Computed values

Task: estimate the DFT (PBEsol) result for the (010) surface of SnGeTe2 (space group Cm) (6.4 Å film).
Answer: surface energy 0.43 J/m²

Task: estimate the DFT (LDA) result for the (010) surface of Si2GeN4 (space group P21/m) (4.4 Å film) (remark: doubtful: it includes the strain energy of another functional's geometry).
Answer: surface energy 3.02 J/m²

Q: What does DFT (PBEsol) give for hexagonal ordered Hf0.5Ti0.5N(11-20) (space group P-6m2) (6.1-Å-thick slab)?
A: The surface energy is 2.87 J/m².

Q: What does DFT (PBEsol) give for rock salt silver monochloride(001) (10.9-Å-thick slab)?
A: The surface energy is 0.19 J/m².

Task: estimate the optB88-vdW result for rutile molybdenum(IV) oxide(100) (space group P4_2/mnm) (11.7-Å-thick slab) (remark: doubtful: it includes the strain energy of another functional's geometry).
Answer: surface energy 1.61 J/m²

Q: What does PET-OMat-S (machine-learned potential) give for tetragonal ordered ZnS0.8Te0.2(100) (space group I-4m2) (7.7-Å-thick slab)?
A: The surface energy is 0.31 J/m².

Q: What does DFT (PBEsol) give for rock salt tantalum(IV) carbide(110) (space group Fm-3m) (7.9-Å-thick slab)?
A: The surface energy is 3.70 J/m².
Experimentally, TaC (phase not stated) has a mean surface energy of 1.29 J/m² (1373 K).

Q: What does DFT (PBEsol) give for the (11-20) surface of Zr2InC MAX phase (space group P63/mmc) (8.3 Å film)?
A: The surface energy is 2.18 J/m².

Q: What does DFT (PBEsol) give for orthorhombic NbWMo(010) (space group Fmm2) (4.6-Å-thick slab) (remark: doubtful: it includes the strain energy of another functional's geometry)?
A: The surface energy is 2.99 J/m².

Task: estimate the optB88-vdW result for the (11-20) surface of AuNiSb2 (space group P-3m1) (8.4 Å film) (remark: doubtful: it includes the strain energy of another functional's geometry).
Answer: surface energy 0.82 J/m²

Task: estimate the PBEsol+D3(BJ) result for the (11-20) surface of Al2NP (space group R3m) (5.2 Å film) (remark: doubtful: it includes the strain energy of another functional's geometry).
Answer: surface energy 1.21 J/m²

Q: What does DFT (LDA) give for orthorhombic AuCuSn2(010) (space group Pnnm) (3.6-Å-thick slab)?
A: The surface energy is 0.74 J/m².

Q: What does PET-OMat-S (machine-learned potential) give for rhombohedral NaBiSSe(11-20) (space group R3m) (4.1-Å-thick slab)?
A: The surface energy is 0.22 J/m².

Task: estimate the PBE+D3 result for hexagonal AuCd(11-20) (space group P-6m2) (9.1-Å-thick slab) (remark: doubtful: it includes the strain energy of another functional's geometry).
Answer: surface energy 1.18 J/m²

Task: estimate the DFT (r2SCAN) result for pyrite-type iridium(IV) oxide(001) (9.7-Å-thick slab).
Answer: surface energy 2.13 J/m²

Task: estimate the DFT (PBE) result for omega-phase titanium(11-20) (6.9-Å-thick slab).
Answer: surface energy 2.11 J/m²
In experiments on Ti (phase not stated), the mean surface energy is 1.7 J/m² (high temperature, printed temperature unit doubtful).